Within GGA-PBEsol, ScRuP (P-62m) (r2SCAN structure) is found to have a product ρλ of resistivity and mean free path (constant mean free path, along a) of 86.7 ×10⁻¹⁶ Ω m², a product ρλ of resistivity and mean free path (constant mean free path, along c) of 6.33 ×10⁻¹⁶ Ω m² and a product ρλ of resistivity and mean free path (constant mean free path, from the conductivity's mean over directions) of 16.6 ×10⁻¹⁶ Ω m².
Within PBEsol ΔSCF on r2SCAN+rVV10 geometries, a surface N atom (bonded to Si, and to Ta of the adsorbate; accepting an H bond from N; level with the adsorbate-free surface's top heavy atom) beside the adsorbed product of the step N-TaCl4* + NH3 → N-TaCl3(NH2)* + HCl (earlier: TaCl5 binds at N-H and loses Cl as HCl) on (0001) surface of β-Si3N4 with NH2 and NH coverages of 6.0 and 6.0 nm⁻² (0.67 nm⁻² coverage) (remark: its lab check passed, but had no case like this; the product may have lower forms) is found to have a core-level N 1s binding energy (from the vacuum level of the adsorbate-free surface, calibrated to one measured line) of 400.26 eV and a core-level N 1s binding-energy shift (relative to the substrate's own line) of -0.29 eV.